InGaZnO4 (amorphous, quench rate = 3 K/ps), Ga atom (bonded to 5 O at 1.80 to 2.15 Å), quenched sample no. 2, free of defects / r2SCAN with semicore states (remark: such values missed their lab check; a learned potential made the glass) / nuclear quadrupole coupling constant C_Q of ⁷¹Ga: 14.0 MHz